{"formula": "amorphous SiO₂ with 4.1×10¹⁴ OH/cm²", "case": "reaction O-H* + SiH4 → O-SiH3* + H2, 1.45 nm² surface unit cell, gas-phase pressure of 10 Pa", "xc": "transition-state theory on ωB97M-V//r2SCAN+rVV10", "remark": "r2SCAN+rVV10 missed its lab check on sticking probabilities; one patch of a glass that a learned potential made; the slab has a lower form", "log10 of the net rate per site in s⁻¹, ignoring competing reactions (150 °C)": -15.3, "log10 of the net rate per site in s⁻¹, ignoring competing reactions (250 °C)": -12.2, "log10 of the net rate per site in s⁻¹, ignoring competing reactions (350 °C)": -10.1, "log10 of the net rate per site in s⁻¹, ignoring competing reactions (450 °C)": -8.5}
{"formula": "amorphous Si₃N₄ surface with 4.3 NH₂ nm⁻² and 4.3 NH nm⁻²", "case": "reaction Mo(CO)6 → Mo(CO)5* + CO at a full inhibitor layer of butyltrihydroxysilane (bound by Si(nBu)(OH)3 + NH2* → SiC4H11O3* + NH3; 3.4 per nm²), 1.16 nm² surface unit cell, gas-phase pressure of 10 Pa", "xc": "transition-state theory on optB88-vdW//r2SCAN+rVV10", "remark": "not checked against measurements; from a constrained structure, not a true saddle; its edge-sharing tetrahedra may be unusually reactive; one patch of a glass that a learned potential made; the final products' energy is unknown; the slab has a lower form; with estimated vibrations", "log10 of the net rate per site in s⁻¹, ignoring competing reactions (150 °C)": -44.6, "log10 of the net rate per site in s⁻¹, ignoring competing reactions (250 °C)": -36.2, "log10 of the net rate per site in s⁻¹, ignoring competing reactions (350 °C)": -30.4}
{"formula": "bare ruthenium(0001)", "case": "reaction AlMe3 → C3H8Al* + H* (by C-H scission; AlMe3 = trimethylaluminium) at a full inhibitor layer of (dimethylamino)trimethylsilane (bound by SiMe3(NMe2) → SiC5H14N* + ½ H2; 1.9 per nm²), 1.57 nm² surface unit cell, gas-phase pressure of 10 Pa", "xc": "transition-state theory on optB88-vdW//r2SCAN+rVV10", "remark": "not checked against measurements; from a constrained structure, not a true saddle; the inhibitors move aside, over an unknown barrier; the top may be a constrained point on the way into the layer; with estimated vibrations", "log10 of the net rate per site in s⁻¹, ignoring competing reactions (150 °C)": 2.1, "log10 of the net rate per site in s⁻¹, ignoring competing reactions (250 °C)": 1.8, "log10 of the net rate per site in s⁻¹, ignoring competing reactions (350 °C)": 1.6}
{"formula": "amorphous HfO₂ with 6.7×10¹⁴ OH/cm²", "case": "reaction O-[C6H11]* + HfCl4 → O-HfCl3* + [C6H11]Cl at a full inhibitor layer of 3-hexyne (bound by hexyne + H* → C6H11*; 2.5 per nm²), 1.19 nm² surface unit cell, gas-phase pressure of 10 Pa", "xc": "transition-state theory on r2SCAN+rVV10", "remark": "not checked against measurements; from a constrained structure, not a true saddle; one patch of a glass that a learned potential made; the separated products may be too high; with estimated vibrations", "log10 of the net rate per site in s⁻¹, ignoring competing reactions (150 °C)": -12.0, "log10 of the net rate per site in s⁻¹, ignoring competing reactions (250 °C)": -7.2, "log10 of the net rate per site in s⁻¹, ignoring competing reactions (350 °C)": -5.0}
{"formula": "bare W(110)", "case": "reaction [C3H7O]* + HfCp(NMe2)3 → NMe2* + [C3H7O]Hf(C5H5)(NMe2)2 (HfCp(NMe2)3 = (cyclopentadienyl)tris(dimethylamido)hafnium) at a full inhibitor layer of isopropanol (bound by iPrOH → C3H7O* + ½ H2; 4.0 per nm²), 1.48 nm² cell, gas at 10 Pa", "xc": "transition-state theory on rev-vdW-DF2//r2SCAN+rVV10", "remark": "not checked against measurements; a structure isn't fully relaxed; an inhibitor lifts off the surface, over an unknown barrier; an upper limit; from a constrained structure, not a true saddle; the final products' energy is unknown; the true top may be higher; with estimated vibrations", "log10 of the net rate per site in s⁻¹, ignoring competing reactions (150 °C)": -28.4, "log10 of the net rate per site in s⁻¹, ignoring competing reactions (250 °C)": -24.3, "log10 of the net rate per site in s⁻¹, ignoring competing reactions (350 °C)": -21.5}